Computed values

| formula | case | theory | remark | result |
|---|---|---|---|---|
| distorted cubic TaN(100) without adsorbates | W atom (in C12H30N4W; bonded to 4 N, and to N of the surface) of reacted W(NtBu)2(NMe2)2 (split into C10H24N3W (on N and Ta) and C2H6N (on Ta)), surface concentration Γ = 0.65 nm⁻² | r2SCAN ΔSCF on r2SCAN+rVV10 geometries | its lab check passed, but had no case like this; the thin slab distorts; the surface is metastable, as it has a lower form; the slab is probably too thin, so it may be 0.4 eV off; its calibration, in a metal, may not carry over; other products may be lower; less sure for a transition metal in a compound | W 4f7/2 core-level binding energy (CLBE, Fermi-level reference, aligned to one measured peak) 32.54 eV |
| pristine tungsten (110) substrate | surface W atom (bonded to 10 W, and to Mg of the adsorbate; 0.1 Å below the adsorbate-free surface's top heavy atom; one of 2 alike) beside intact adsorbed MgCp2, surface concentration Γ = 0.88 nm⁻² | r2SCAN ΔSCF on r2SCAN+rVV10 geometries | its lab check passed, but had no case like this; partly dissociated, with a bond stretched by over 18% | W 4f7/2 core-level binding energy (CLBE, Fermi-level reference, aligned to one measured peak) 30.86 eV; ΔBE(W 4f7/2) vs. the substrate peak -0.53 eV; W 4f7/2 core-level shift excluding final-state screening, relative to the same line of the substrate -0.37 eV; W 4f7/2 XPS shift due to final-state effects, measured from the substrate's own peak -0.16 eV |
| hydroxylated monoclinic HfO2(-111), with 2.3 terminal OH and 2.3 bridging OH per nm² | W atom (bonded to 6 Cl, and to O of the surface) of intact adsorbed WCl6, coverage 0.76 per nm² | HSE06 ΔSCF on r2SCAN+rVV10 geometries | its lab check passed, but had no case like this; its calibration, in a metal, may not carry over; at best metastable, as a reacted form is lower; a bond of the surface opens; less sure, as electrons probably drifted into a level that the hole pulls down; less sure for a transition metal in a compound | W 4f7/2 BE (vs. E_vac of the adsorbate-free surface, one-point calibration to experiment) 41.44 eV |
| W(110)/monoclinic HfO₂(010)/W(110) with an excess of 5.6 O atoms nm⁻² | W atom (bonded to 1 H at 1.86 Å and 10 W at 2.66 to 3.23 Å; bonded to the added H; 2.1 Å into the electrode from the electrode's outer plane) at interstitial H (3.3 Å into the electrode from the electrode's outer plane) in a stack | LAK ΔSCF on r2SCAN geometries | atoms' shifts narrowly missed their lab check; one small model of the interface | W 4f7/2 XPS peak position in binding energy (E_F = 0, calibrated to one measured peak) 31.33 eV; W 4f core-electron binding energy (CEBE) minus its mean inside the electrode without the defect 0.18 eV |